First-principles data

| formula | system | method | spin degeneracy of the electronic ground state |
|---|---|---|---|
| gaseous IrH(PF3)⁺ | cation of: hydrido(trifluorophosphine)iridium | ωB97M-V//ωB97X-D3(BJ) | 2 |